Simulation summary

cyclo[C(C)CHCHCHCH]* → CHCHCHCHCC* on Mo(110); r2SCAN+rVV10//rev-vdW-DF2 (remark: not checked against measurements); ΔE_rxn (species adsorbed separately) -0.65 eV
reaction H2* → 2 H* on Ru(0001) precovered with 1.3 chd per nm², 1.59 nm² cell, chd: 1,3-cyclohexadiene; optB88-vdW//rev-vdW-DF2 (remark: not checked against measurements; the search may have missed a lower arrangement of the layer); ΔE_rxn (species adsorbed separately) -0.67 eV
bare TiC(100), reaction MoO2Cl2 → MoO2Cl* + Cl*, 1.21 nm² cell; rev-vdW-DF2//r2SCAN+rVV10 (remark: not checked against measurements); ΔEr for forming the adsorbed products from the non-interacting reactants -2.31 eV
the reaction CH3C(N)CH2O* + O* → CH3C(N)CHO* + OH* on Cu(111); RPBE//rev-vdW-DF2 (remark: not checked against measurements); ΔE_rxn (species adsorbed separately) -0.50 eV
Ti(NH3)Br4(a) → Ti(NH2)Br4(a) + H(a) on TiN(100)-N/Ti; RPBE//rev-vdW-DF2 (remark: this method puts whole depositions too far uphill); ΔE_rxn (species adsorbed separately) 0.80 eV
Si(100)-(2×1):F with one F on each dimer atom, etch step (*Si)SiF3 → *SiF + SiF2(g) (SiF2 leaving; once the site has reacted with 2 F2), A = 1.18 nm² per surface cell; rev-vdW-DF2//r2SCAN+rVV10 (remark: not checked against measurements); ΔE_rxn before desorption of the products 1.78 eV
reaction TiCpCl3* + H* → TiCl3* + CpH* on Si-terminated C54-TiSi2(111); r2SCAN+rVV10//rev-vdW-DF2 (remark: this method puts whole depositions too far uphill); ΔE_rxn (species adsorbed separately) 0.41 eV
dissociation of adsorbed MoOCl4 into MoCl4* and O* on Si-terminated t-MoSi2(112) (tetragonal); r2SCAN+rVV10//rev-vdW-DF2 (remark: this method puts whole depositions too far uphill; the surface itself rearranges); ΔE_rxn (species adsorbed separately) -0.48 eV
elementary step SiHCl2* → SiHCl* + Cl* on the Si-terminated (011) surface of PtSi (axes b < a < c); r2SCAN+rVV10//rev-vdW-DF2 (remark: not checked against measurements); ΔE_rxn (species adsorbed separately) -0.33 eV
CCCC(ads) → CCC(ads) + C(ads) on Si-terminated Mo3Si(110); rev-vdW-DF2 (remark: not checked against measurements); ΔE_rxn (species adsorbed separately) 1.02 eV
decomposition of the RhO adsorbate to Rh and O adatoms on rhodium (211); rev-vdW-DF2 (remark: this method puts whole depositions too far uphill); ΔE_rxn (species adsorbed separately) 0.17 eV
Hf2Si2O5N2 in the amorphous state, reaction Hf-O + HF → Hf-F + H-O of one molecule with one Hf-O bond, single site chosen for a low-energy product: bond length 1.96 Å, Hf under attack with 6 O neighbors, departing O with 2 Hf neighbors and a bond angle of 147°; r2SCAN on r2SCAN+rVV10 geometries (remark: the same calculation in r2SCAN+rVV10 missed its lab check on reaction energies; a learned potential made the glass; other bonds change too; the search is unsure in glasses with a metal; the molecule splits at another bond first; the attacked bond doesn't fully break); net reaction energy E_rxn (reference: molecule in vacuum and empty glass matrix, negative values favorable) -2.48 eV